Simulation summary

r²SCAN0 gives rock-salt samarium(II) sulfide (4f electrons not frozen in the core) a spin magnetic moment μS on the samarium atom of 5.89 μ_B.